[one-shot HSE06 on r2SCAN+rVV10 orbitals and geometries] freestanding ZrO2 membrane with (010) faces and 2 cation layers, derived from the antipolar orthorhombic Pbca polymorph, clean slab, indexed to a 10.1 × 5.3 × 5.1 Å bulk cell (remark: not checked against measurements): energy of the parent bulk crystal relative to the bulk monoclinic (P21/c) phase = 54.5 meV per cation
[HSE06 on r2SCAN+rVV10 geometries] a free-standing (112) film of 8 cation layers cut from tetragonal (P42/nmc) Hf0.5Zr0.5O2, indexed on a 3.6 × 3.6 × 5.2 Å cell, Hf and Zr in alternate planes, in-plane lattice relaxed, with areas as cut, bare (remark: not checked against measurements): energy of the parent bulk crystal relative to the bulk monoclinic (P21/c) phase = 124.8 meV per cation